Task: estimate the DFT-r2SCAN result for Al4 Mg3 Pt2 in C2/m.
Answer: volumetric mass density 6.218 g/cm³, mean nearest-neighbour (NN) spacing 2.600 angstrom, cell length a 9.682 angstrom, length of lattice vector b 4.373 angstrom, unit cell dimension c 8.323 angstrom and lattice parameter β (conventional cell) 120.1 degrees